Calculated properties

Calculations on SrCuN [C2/c] with DFT-r2SCAN yield a 44 component of the elastic stiffness tensor in Voigt notation of 34.6 GPa, a 55 component of the elastic stiffness tensor in Voigt notation of 33.0 GPa, a 66 component of the elastic stiffness tensor in Voigt notation of 43.5 GPa, a 15 component of the elastic stiffness tensor in Voigt notation of -0.6 GPa, a 25 component of the elastic stiffness tensor in Voigt notation of -3.3 GPa and a 35 component of the elastic stiffness tensor in Voigt notation of 0.1 GPa.

With DFT-r2SCAN, we obtain for Ca6Mg23 [Fm-3m] a 11 component of the elastic stiffness tensor in Voigt notation of 48.7 GPa, a 12 component of the elastic stiffness tensor in Voigt notation of 25.0 GPa and a 44 component of the elastic stiffness tensor in Voigt notation of 28.1 GPa.

With DFT-r2SCAN, we obtain for trigonal SrPd(PO4)2 [No. 147] a 15 component of the elastic stiffness tensor in Voigt notation of -6.2 GPa.

With r2SCAN+U, we obtain for monoclinic Ba2NdMoO6 [No. 12] a 44 component of the elastic stiffness tensor in Voigt notation of 23.9 GPa, a 55 component of the elastic stiffness tensor in Voigt notation of 80.2 GPa, a 66 component of the elastic stiffness tensor in Voigt notation of 27.9 GPa, a 15 component of the elastic stiffness tensor in Voigt notation of 22.1 GPa, a 25 component of the elastic stiffness tensor in Voigt notation of -22.4 GPa and a 35 component of the elastic stiffness tensor in Voigt notation of -12.8 GPa.